formula; symmetry; functional; γ_surf [J m⁻²]
Fe2 Si3 Y3 (041); Cmcm, No. 63; DFT-r2SCAN; 1.29